crystal, space group, case, theory, remark, E_surf [J m-2]
WSbI, #186, (20-23) slab, r2SCAN+rVV10, may be polar, 0.3